HSE gives a free-standing 2D crystal of HfSnPtS6 [P312] (1-layer-thick film) an electron affinity of 4.7 eV. HSE gives the (100) facet of Si2CGe [Fmm2] (t_film = 3.5 Å) an electron affinity of 4.3 eV.